[rev-vdW-DF2] sulfur substituting for a single silicon atom 3.5 Å beneath the nickel-terminated (100) surface of delta-Ni₂Si, crystal axes b, a, c in order of increasing length: height of S above the clean surface's top atoms = -3.18 Å, displacement of S from the lattice site = 0.41 Å, distance from S to the nearest Ni = 2.16 Å, Bader charge of S = -0.57 e, largest displacement of a host atom = 0.47 Å
[ωB97M-V//r²SCAN+rVV10] OCH₃-terminated α-cristobalite SiO₂(101) (4.9 OCH₃/nm²), reaction OMe* + BuSH → SBu* + MeOH (BuSH = butanethiol), 1.63 nm² of surface per supercell (remark: r2SCAN+rVV10 missed its lab check on barriers): activation barrier (from the adsorbed state) = 1.93 eV, transition-state energy (relative to the separated reactants) = 1.39 eV
[HSE06 (relaxed in HSE06)] molecular O₂ interstitial defect in amorphous InZnO (In/Zn = 2/1), site beside a cavity, triplet O₂ when q = 0, no metal–O bond at either end (remark: a learned potential made the glass; not checked against measurements, and a related check on crystals missed; one site in one model): effective correlation energy U = 0.93 eV
[r²SCAN ΔSCF on r²SCAN+rVV10 geometries] hydroxylated wz-ZnO(0001) (5.6 μ-OH nm⁻²), surface Zn atom (bonded to 4 O; 1.2 Å below the adsorbate-free surface's top heavy atom; one of 3 alike) beside the adsorbed product of the step O-H* + GaEt3 → O-GaEt2* + C2H6, 0.92 nm⁻² coverage (remark: its lab check passed, but had no case like this; the slab has an unscreened polarization field; the slab's own field lowers the top's lines by roughly 0.2 eV against the substrate's; the product may have lower forms): core-level Zn 2p3/2 binding-energy shift (relative to the substrate's own line) = 0.57 eV, initial-state part of the Zn 2p3/2 shift (relative to the substrate's own line) = 0.36 eV
[HSE06] peroxide state of self-trapped holes (charge +2) in amorphous In-Zn oxide with cation ratio In:Zn = 1:2, location: within a few Å of O (VBM site), original bonds: Zn 1.93 Å, Zn 1.97 Å, Zn 2.00 Å, Zn 2.03 Å (remark: a learned potential made the glass; not checked against measurements, and a related check on crystals missed; one site in one model): transition level below conduction band (+2/0) = 1.66 eV, transition level above valence band (+2/0) = 0.57 eV
[r²SCAN+rVV10] clean, fully strained Si₀.₇₅Ge₀.₂₅(001)-2×1, lattice-matched in plane to Si (strain −1.0%), reaction BH3(g) → BH2* + H* (dissociative adsorption) at the two atoms of one dimer (bare Ge and bare Ge), slab model with a 2.36 nm² lateral cell (remark: this method missed its lab check on barriers; one random arrangement of the alloy): activation barrier (from the adsorbed state) = 0.12 eV, transition-state energy (relative to the separated reactants) = -1.40 eV, reverse barrier = 0.07 eV
[ωB97M-V/SMD//B3LYP-D4 with no outer waters] [Cr(H₂O)₆]³⁺(aq) + C₂H₇NO(aq) ⇌ [Cr(C₂H₇NO)(H₂O)₅]³⁺(aq) + H₂O, ligand, in any protonation state: ethanolamine (remark: this method missed its lab check; the method's mean absolute error on like measurements is 8.1 log units): log10 of the binding constant at 25 °C = 10.6, standard Gibbs energy of reaction at 25 °C = -60.7 kJ/mol
[PBE0-D3(BJ)] gas-phase reaction BCl2(NEt2) → BHCl2 + EtN=CHMe: magnitude of the transition state's imaginary frequency = 446 cm-1, C-H distance in the transition state (breaking bond) = 1.861 Å, B-N distance in the transition state (breaking bond) = 1.615 Å, B-H distance in the transition state (forming bond) = 1.250 Å
[detailed balance with unit sticking on RPBE//rev-vdW-DF2] CH₂NH adsorbed on the Si-terminated Mo₃Si(110) surface (remark: the same calculation in rev-vdW-DF2 missed its lab check on binding energies): log10 of the desorption rate constant in s⁻¹ (200 °C) = 8.8, log10 of the desorption rate constant in s⁻¹ (300 °C) = 10.3, log10 of the desorption rate constant in s⁻¹ (400 °C) = 11.4
[HSE06 at r²SCAN's lattice] 4H-SiC [No. 186], Si self-interstitial (Siᵢ), 4H polytype, charge 0, Cs symmetry, local vibrational mode: the 3rd highest of 4 found about its light atoms, mostly of atoms other than the defect's Si, in a phonon gap (remark: its lab check passed, but had no case like this; further local modes may be missing): harmonic wavenumber = 693 cm-1
[ωB97X-D3(BJ)] gaseous SiEtCl3⁺, doublet, cation of: trichloro(ethyl)silane: Si-C distance (center to ligand) = 2.171 Å, Si-Cl distance (center to ligand) = 1.979 Å, smallest C-Si-Cl angle = 101 degrees, largest C-Si-Cl angle = 102 degrees, Cl-Si-Cl angle = 116 degrees
[RPBE] Mo self-diffusion along the Σ5 (310)[001] symmetric tilt grain boundary in bcc Mo (remark: the same calculation in r2SCAN missed its lab check): activation energy including any defect formation (along [001]) = 2.05 eV, activation energy including any defect formation (along [1-30]) = 2.90 eV, activation energy in the easiest direction minus the bulk's = -1.90 eV
[harmonic transition-state theory on optB88-vdW//rev-vdW-DF2] SiFI₂(ads) → SiI₂(ads) + F(ads) on Si-terminated tetragonal WSi₂(112) (remark: the same calculation in rev-vdW-DF2 missed its lab check on barriers; a pose with a barely broken bond is lower): log10 of the backward rate constant in s⁻¹ (300 °C, per site at unit coverages) = 2.0
[LAK on r²SCAN geometries] amorphous In-Ga-Zn oxide (In:Ga:Zn = 10:1:1), O atom (bonded to 2 In and 1 Ga; 2.84 Å from the defect) at interstitial H (charge -1; as H on metal; nearest metals In at 1.8 Å, In at 2.1 Å, Ga at 2.9 Å, In at 3.6 Å and In at 3.7 Å) (remark: such values missed their lab check; a learned potential made the glass; usually not the lowest form at this charge): quadrupole coupling C_Q of ¹⁷O = 4.84 MHz
[r²SCAN+rVV10 with HSE06 band edges] 3R-MoS2 [R3m], interstitial Cu, with the pure elements as reservoirs (remark: a lower state may be missing; not checked against measurements): formation energy with Fermi level in mid gap = 0.91 eV, most stable charge with Fermi level in mid gap = 1 e
[HSE06] CuAu-I GaAlAs₂, Ga-site W (W_{Ga}), chemically ordered alloy (remark: spin-orbit coupling matters here, and is left out; less sure for a partly filled d or f shell): transition level above valence band (+1/0) = 1.13 eV, transition level below conduction band (+1/0) = 0.72 eV
[r²SCAN+rVV10] P21/c ZrO₂ with 12.5% of the cations replaced by Nd, charge-balanced by O vacancies at 3.12% site concentration, σ = 0, single SQS configuration, Zr₂₈Nd₄O₆₂: density = 5.920 g/cm³, effective polar phonon frequency = 328 cm-1
[harmonic transition-state theory on optB88-vdW//rev-vdW-DF2] reaction Al(CH3CH(CH2)CH3)(Cp)* → Al(Cp)* + CH3CH(CH2)CH3* on Al-terminated θ-CuAl2(001) (remark: the same calculation in rev-vdW-DF2 missed its lab check on barriers; a bond is so stretched that an adsorbate may be little more than its pieces; the path may not begin at the reactant's pose): log10 of the forward rate constant in s⁻¹ (200 °C) = 9.5, log10 of the forward rate constant in s⁻¹ (300 °C) = 10.3, log10 of the forward rate constant in s⁻¹ (400 °C) = 10.8
[r²SCAN] amorphous InGaZnO₄ cooled from the melt at 270 K/ps, O atom (bonded to 1 In, 1 Ga and 1 Zn; 3.82 Å from the defect) at interstitial H (charge +1; as a hydroxyl; nearest metals Zn at 2.4 Å, In at 2.6 Å, Ga at 2.6 Å, In at 2.8 Å and In at 2.9 Å) (remark: not checked against measurements; a learned potential made the glass; without the cell's charged background, about 0.2 eV higher per unit of positive charge; with the core hole its sign may differ): initial-state O 1s binding-energy shift (relative to its element's mean in the defect-free film) = -0.79 eV, initial-state O 1s binding-energy shift (relative to the same atom without the defect) = -0.01 eV
[r²SCAN-D4//ωB97X-D3(BJ)] the gas-phase dissociation InH2(SMe) → InH(SMe) + H (remark: not checked against measurements): bond dissociation energy at 0 K = 2.86 eV
[scalar-relativistic PBE0] free pair of neutral palladium and lead atoms, lowest state found, E(AB) − E(A) − E(B) (remark: not checked against measurements): interaction energy (0.4 Å apart) = 8357.9 eV, interaction energy (0.45 Å apart) = 5840.2 eV, interaction energy (0.5 Å apart) = 4215.8 eV, interaction energy (0.6 Å apart) = 2356.4 eV, interaction energy (0.7 Å apart) = 1364.0 eV, interaction energy (0.8 Å apart) = 808.7 eV
[rev-vdW-DF2] Ni_5 cluster on the clean AlN(101̄0) surface, without surface reaction (remark: the same calculation in r2SCAN+rVV10 missed its lab check): energy of the heaped or upright form less the flat-lying form = 0.24 eV
[HSE06] N vacancy near the pseudomorphic Al₀.₂₅Ga₀.₇₅N/GaN(0001) interface, 4.1 Å into the Al0.25Ga0.75N from interface 2, the N face, (000-1), of GaN against Al0.25Ga0.75N, at a site bonded to 1 Al + 3 Ga (remark: one site in one model): net spin moment (charge state -1) = 0.00 μB, shortest distance across the vacancy, Ga-Ga (charge state -1) = 2.71 Å
[CCSD(T)//ωB97X-D3(BJ)] gas-phase dissociative electron attachment e⁻ + Sb(vinyl)Cl2 → SbCl2⁻ + C2H3 (remark: not checked against measurements; a ground state's spin is unsure): thermochemical threshold energy at 0 K = 0.94 eV